HSE06 on r2SCAN geometries gives a Zn atom (bonded to 4 O; 3.92 Å from the defect) at an O vacancy (charge 0; the missing O was bonded to 1 In and 3 Zn; nearest metals In at 1.6 Å, Zn at 1.8 Å, Zn at 2.2 Å, Zn at 2.6 Å and In at 3.2 Å) in InGaZnO$_{4}$ with an amorphous structure (remark: such values missed their lab check; a learned potential made the glass) a ⁶⁷Zn C_Q of 24.6 MHz.